DFT-PBEsol gives Fe5Co3Pt2 (P4/mmm) a ΔH$_f$ of -0.08 eV atom⁻¹.